At the r2SCAN meta-GGA level, the cesium sodium magnesium oxide CsNaMgO2 (space group C2/c) (remark: doubtful) shows a hole conductivity effective mass (directional harmonic mean) of 3.258 m_0. According to optB88-vdW, Sr4S2BrCl3 (space group Cm) has a hole conductivity effective mass (directional harmonic mean) of 1.070 m_0.